| formula | space group | functional | colour CIELAB (L*) | colour CIELAB (a*) | colour CIELAB (b*) | colour CIELAB (C*) |
|---|---|---|---|---|---|---|
| YPd7Sn2 | I4/mmm | r2SCAN | 80 | 2 | 3 | 4 |
| hexagonal Ti3Ni2IrGa3 | P-62m, No. 189 | r2SCAN | 79 | -1 | 3 | 3 |
| tetragonal TaCu5Au4 | P4/mmm, No. 123 | r2SCAN | 82 | -3 | 6 | 7 |
| rock-salt SnP | - | r2SCAN | 85 | -2 | -3 | 4 |
| CaMg2Ag3 | P4/mmm | r2SCAN | 93 | 0.00 | 0.00 | 1 |
| orthorhombic V2Si | Pnma, No. 62 | r2SCAN | 79 | 1 | 1 | 2 |
| LiMg2Pt5 | I4/mmm | r2SCAN | 80 | -1 | 0.00 | 1 |
| orthorhombic La2RhGa3 | Fmmm, No. 69 | r2SCAN | 72 | 4 | -4 | 5 |
| CaLa2Cu9 | R-3m | r2SCAN | 84 | 1 | 5 | 6 |
| monoclinic TaNb | P21/m, No. 11 | r2SCAN | 74 | 4 | -3 | 5 |
| orthorhombic AuSn2 | Pnnm, No. 58 | r2SCAN | 87 | -1 | -1 | 1 |
| YNiGa2Al4 | P4/mmm | r2SCAN | 78 | -1 | 0.00 | 1 |
| LaZrPd4Al2 | P-6m2 | r2SCAN | 70 | 0.00 | -3 | 3 |
| tetragonal SrCo4Si6 | I-42m, No. 121 | r2SCAN | 75 | -1 | -2 | 2 |
| tetragonal ScNi4Al8 | I4/mmm, No. 139 | r2SCAN | 76 | 1 | -1 | 1 |
| tetragonal TmFe2Ge2 | I4/mmm, No. 139 | r2SCAN | 74 | 3 | 7 | 7 |
| AgIn3 | P4/mmm | r2SCAN | 95 | 0.00 | -1 | 1 |
| tetragonal LaAuAl6 | P4/mmm, No. 123 | r2SCAN | 79 | 0.00 | -2 | 2 |
| LaRh2Al9 | P6/mmm | r2SCAN | 83 | 2 | 3 | 4 |
| tetragonal Ca2AgAl4Si3 | P-4m2, No. 115 | r2SCAN | 78 | 2 | -4 | 5 |
| rhombohedral Th2Al2Se | R-3m, No. 166 | r2SCAN+rVV10 | 74 | 4 | 0.00 | 4 |
| orthorhombic Ta3Nb2W3 | Immm, No. 71 | r2SCAN | 79 | 1 | 2 | 2 |
| tetragonal Co3P2 | P-4m2, No. 115 | r2SCAN | 79 | -1 | 5 | 5 |
| tetragonal CrMn2Fe | P4/mmm, No. 123 | r2SCAN | 78 | -2 | -2 | 3 |